Tb$_{16}$ZnP$_{15}$ (No. 229) by r2SCAN (remark: 4f levels left out) → calculated band gap 0.00 eV
GaZr$_3$Te$_3$ (No. 11) by r2SCAN → calculated band gap 0.00 eV